## GaN, Ca(Ga)-Fe(Ga), charge +1, spin 5/2, about Cs symmetry, nucleus: Fe with 4 N at 1.83 to 1.94 Å, part of the defect and with the most spin
HSE06 results
remark: the ground state is unsure
spin-up minus spin-down electron count in the atom's Voronoi cell: 3.674 electrons
site-projected net spin of s character (PAW sphere): 0.019 electrons
local p-channel spin population (PAW-sphere projection): 0.075 electrons
d-orbital spin population in the atom's PAW sphere: 3.502 electrons

## monoclinic HfO2 (P21/c), Ba on Hf's site next to interstitial Cu, charge 0, spin 1/2, about C1 symmetry, nucleus: Hf with 7 O at 2.05 to 2.30 Å, 3.8 Å from the atom with the most spin
PBEsol on HSE06 geometries results
spin-up minus spin-down electron count in the atom's Voronoi cell: 0.005 electrons